According to vdW-DF-C09, the orthorhombic KCNS (010) surface (13.1 Å thick layer) has a calculated band-gap energy of 4.12 eV.
At the r2SCAN meta-GGA level, a (100)-oriented film of LuAu3 (thickness ~7 Å, Pd replacing the outermost Au atoms) shows a calculated band-gap energy of 0.00 eV.
At the vdW-DF-cx level, Ti3Ni4Ge2Sn2 (Immm) shows a calculated band-gap energy of 0.00 eV.
At the PBEsol+DMFT level, MgNiO3 (R-3) shows a calculated band-gap energy of 1.63 eV.
According to DFT (PBEsol), the Hf5RhSb2 (101) surface (I4/mcm) (7.3 Å thick layer) has a calculated band-gap energy of 0.00 eV.
At the optB88-vdW level, the (101) surface of Nb3Pd2 (I4/mmm) (5.5 Å film) shows a calculated band-gap energy of 0.00 eV.
At the PBEsol+D3 level, dipotassium disulfide (KS) (P-62m) shows a calculated band-gap energy of 1.39 eV.
According to MN15, SrBiCuS2Se (Cmcm) has a calculated band-gap energy of 3.74 eV.
According to HSE06 hybrid DFT, a (10-10)-oriented film of BaRh2In (with a thickness of about 12 Å, orientation given in the ordered crystal's own axes) has a calculated band-gap energy of 0.00 eV.
At the HISS+SOC level, a (110)-oriented film of MgPtIn (thickness ≈ 11 Å) shows a calculated band-gap energy of 0.00 eV.
According to HSE03, Au6GeBi2 (P-3m1) has a calculated band-gap energy of 0.00 eV.
According to DFT (PBEsol), ErAg2In (Fm-3m) has a calculated band-gap energy of 0.00 eV.
According to DFT-LDA, the SrPd2GaSn (100) surface (P4/nmm) (9.2 Å thick layer) has a calculated band-gap energy of 0.00 eV.
According to HSE06 hybrid DFT, Pd6MgIn (Cmmm) has a calculated band-gap energy of 0.00 eV.
At the HSE06 hybrid DFT level, the TiMo2NbC4 (010) surface (C2/m) (7.7 Å thick layer) shows a calculated band-gap energy of 0.00 eV.
According to r2SCAN meta-GGA, a (110)-oriented film of lanthanum monoxide (LaO) (thickness ~10 Å, Nd replacing the outermost La atoms) has a calculated band-gap energy of 0.00 eV.
At the r2SCAN meta-GGA level, Ca4Mg3CoS8 (Fmm2) shows a calculated band-gap energy of 0.77 eV.
According to HISS, a sheet of ZrS2Br2 (C2/m) (3 layers) has a calculated band-gap energy of 2.83 eV.
According to r2SCAN+D3(BJ)-ATM, RbAgInCl6 (C2) has a calculated band-gap energy of 0.00 eV.
According to HSE06 hybrid DFT, the NiCu (001) surface (I41/amd) (12.2 Å thick layer) has a calculated band-gap energy of 0.00 eV.
According to HSE06 hybrid DFT, the Ca3Mg2Al7 (100) surface (C2/m) (9.2 Å thick layer) has a calculated band-gap energy of 0.00 eV.
According to r2SCAN+rVV10, VCr3Rh20 (Fmm2) has a calculated band-gap energy of 0.00 eV.
At the HSE12s level, Sr4Mg5La (P4/mmm) shows a calculated band-gap energy of 0.00 eV.
According to HSE06 hybrid DFT, the RbCrSe2 (11-20) surface (R-3m) (7.6 Å thick layer) has a calculated band-gap energy of 1.12 eV.